Simulation summary

Within DFT (r2SCAN), F at the Σ5 (310)[001] symmetric tilt grain boundary in bcc W (1.26 solute atoms per nm²) (remark: this method missed its lab check) is found to have an impurity segregation energy at its preferred segregation site, relative to its preferred site in bulk tungsten (negative if bound) of -2.91 eV.